Calculated properties

According to LDA, monoclinic Hf<sub>0.75</sub>Zr<sub>0.25</sub>O<sub>2</sub>, space group P21/c, doped with calcium (6.25% of cation sites) and containing 3.12% compensating oxygen vacancies (fully relaxed, single Hf<sub>23</sub>Zr<sub>7</sub>Ca<sub>2</sub>O<sub>62</sub> SQS) (remark: not checked against measurements) has a shortest edge of the pseudocubic cell of 5.077 Å, a middle edge of the pseudocubic cell of 5.160 Å and a longest edge of the pseudocubic cell of 5.242 Å.
At the PBEsol level, polar orthorhombic (Pca21) HfO<sub>2</sub> with Sc on 12.5% of the cation sites and compensating vacancies on 3.12% of the O sites (ε<sub>xx</sub> = ε<sub>yy</sub> = 0% referred to the polar phase's (001) plane, this phase's own lowest-energy orientation, one SQS realization, Hf<sub>28</sub>Sc<sub>4</sub>O<sub>62</sub>) (remark: not checked against measurements) shows a shortest edge of the pseudocubic cell of 5.027 Å, a middle edge of the pseudocubic cell of 5.053 Å and a longest edge of the pseudocubic cell of 5.202 Å.
At the r²SCAN level, non-polar orthorhombic (Pbcn) HfO2 with Si on 6.25% of the cation sites and Ce on 6.25% of the cation sites (stress-free, one quasi-random Hf28Si2Ce2O64 cell) (remark: not checked against measurements) shows a shortest edge of the pseudocubic cell of 4.928 Å, a middle edge of the pseudocubic cell of 5.169 Å and a longest edge of the pseudocubic cell of 5.672 Å.
According to PBEsol, antipolar orthorhombic (Pbca) ZrO2 with Al on 12.5% of the cation sites and compensating vacancies on 3.12% of the O sites (clamped to the polar phase's (001) plane at 0% biaxial strain, in its own lowest orientation, one quasi-random Zr28Al4O62 cell) (remark: not checked against measurements) has a shortest edge of the pseudocubic cell of 4.999 Å, a middle edge of the pseudocubic cell of 5.019 Å and a longest edge of the pseudocubic cell of 5.225 Å.
At the r²SCAN level, polar orthorhombic (Pca21) Hf<sub>0.5</sub>Zr<sub>0.5</sub>O<sub>2</sub> with Ba on 3.12% of the cation sites and compensating vacancies on 1.56% of the O sites (ε<sub>xx</sub> = ε<sub>yy</sub> = +3% referred to the polar phase's (111) plane, this phase's own lowest-energy orientation, one SQS realization, Zr<sub>16</sub>Hf<sub>15</sub>BaO<sub>63</sub>) (remark: not checked against measurements) shows a shortest edge of the pseudocubic cell of 5.123 Å, a middle edge of the pseudocubic cell of 5.152 Å and a longest edge of the pseudocubic cell of 5.364 Å.
At the HSE06 level, Ti-doped m-Hf<sub>0.25</sub>Zr<sub>0.75</sub>O<sub>2</sub> (P21/c), 3.12 cat% Ti (fully relaxed, single Zr<sub>24</sub>Hf<sub>7</sub>TiO<sub>64</sub> SQS) (remark: not checked against measurements) shows a shortest edge of the pseudocubic cell of 5.135 Å, a middle edge of the pseudocubic cell of 5.181 Å and a longest edge of the pseudocubic cell of 5.314 Å.
At the LDA level, antipolar orthorhombic (Pbca) ZrO2 with La on 6.25% of the cation sites and Cl on 3.12% of the anion sites (stress-free, one quasi-random Zr30La2O62Cl2 cell) (remark: not checked against measurements) shows a shortest edge of the pseudocubic cell of 5.047 Å, a middle edge of the pseudocubic cell of 5.094 Å and a longest edge of the pseudocubic cell of 5.272 Å.
At the r²SCAN level, polar orthorhombic (Pca21) Hf<sub>0.5</sub>Zr<sub>0.5</sub>O<sub>2</sub> with Sr on 3.12% of the cation sites and compensating vacancies on 1.56% of the O sites (ε<sub>xx</sub> = ε<sub>yy</sub> = 0% referred to the polar phase's (001) plane, this phase's own lowest-energy orientation, one SQS realization, Zr<sub>16</sub>Hf<sub>15</sub>SrO<sub>63</sub>) (remark: not checked against measurements) shows a shortest edge of the pseudocubic cell of 5.057 Å, a middle edge of the pseudocubic cell of 5.102 Å and a longest edge of the pseudocubic cell of 5.278 Å.